compound  space group  method  result
NaPd5  P6/mmm  DFT (PBEsol)  mean atomic volume 17.2 Å³ per atom
CrS3Y  Pnma  DFT (r2SCAN)  ΔEf -1.70 eV per atom
As2K3Tl3  P-62m  r2SCAN+rVV10  mean atomic volume 33.1 Å³ per atom
BBeZr  Pmmm  DFT (r2SCAN)  mean atomic volume 11.8 Å³ per atom
HfZrO4  I-4m2  r2SCAN, of the electrons alone, at long wavelengths  refractive index n 1.999; birefringence Δn 0.027
Hf4Mo3Pt  Im-3m  DFT (PBE)  mean atomic volume 18.2 Å³ per atom
OSn  P21/c  the Wannier-Mott model (on r2SCAN's masses and permittivity)  exciton binding energy Eb (Wannier–Mott model) 0.086 eV; a_exc (Wannier-Mott) 12.8 Å
AcO4P  I41/a  hybrid DFT (HSE06)  calculated minimum direct energy gap 7.60 eV
Rb2Mo2O7  P21/c  r2SCAN+rVV10  pressure coefficient of the mean refractive index 18.99 10⁻³ per GPa; max. stress optical coefficient (SOC) 26.1 per TPa; maximum acousto-optical figure of merit n⁶p²/(ρv³) for longitudinal sound waves 50.87 10⁻¹⁵ s³/kg; highest value of the Brillouin figure n⁷p²/(ρv) 546.9 10⁻⁹ m² s/kg
AsGa3S3  Amm2  DFT (r2SCAN)  ΔEf -0.69 eV per atom
Cu2S3Zr  Pmma  DFT (r2SCAN)  mean atomic volume 18.1 Å³ per atom
Ba2Sn  Pnma  hybrid DFT (HSE06)  mean atomic volume 44.5 Å³ per atom
CaPb2S4Sr  P4mm  DFT (r2SCAN)  mean atomic volume 26.1 Å³ per atom
Li2SrHfF8  I-4  DFT (r2SCAN)  D_calc 4.94 g/cm^3; decomposition energy ΔEd (compound minus competing phases) 5 meV/atom; energy of cohesion 5.38 eV per atom
Na2BrO(ClO2)  Pm  HSE06, on the structure from r2SCAN, of the electrons alone, at long wavelengths  HSE06-calculated refractive-index anisotropy Δn 0.277; HSE06 refractive index 1.578
BeI6Rb2Sr  Cmc21  hybrid DFT (HSE06)  calculated minimum direct energy gap 4.88 eV
NbO5P  Cc  DFT (r2SCAN)  max. k_t² 28.6 %; maximum longitudinal piezoelectric coefficient d33 19.0 pC/N; maximum longitudinal piezoelectric constant e33 2.81 C m⁻²; max. clamped-film piezoelectric constant e31,f 1.16 C m⁻²; piezoelectric voltage coefficient g33 along the direction of its maximum 108.0 mV m/N; highest thin-film figure of merit for energy harvesting (e31,f²/ε) 7.8 GPa
BaBrN3  P21/m  DFT (r2SCAN)  maximum phonon frequency ω_max at the Gamma point (no NAC) 2135 cm^-1; wavenumber of the most intense Raman band in the 120–400 cm⁻¹ region 193 cm^-1; dS/dΩ of the strongest Raman line within 120–400 cm⁻¹ 279.2 10⁻⁹ per cm and steradian; total Raman scattering efficiency in the 120–400 cm⁻¹ range (excluding LO modes) 613.1 10⁻⁹ per cm and steradian; area of the most intense Raman band in the 120–400 cm⁻¹ range as a percentage of the full-spectrum area 35 %
Bi3KO6  R3  r2SCAN, of the electrons alone, at long wavelengths  refractive index n 2.464; birefringence Δn 0.004
TlPSe2S  Immm  DFT (r2SCAN)  static relative permittivity 21.5
LiBF4  I-4  r2SCAN+rVV10  magnetization M 0.00 μ_B/atom
N16PbSn11  P-4m2  hybrid DFT (HSE06)  magnetization M 0.00 μ_B/atom
Hg3Li2Mg3  P63/mcm  r2SCAN+rVV10  magnetization M 0.00 μ_B/atom
CaH6Na2Os  R-3  hybrid DFT (HSE06)  calculated electronic band gap 3.87 eV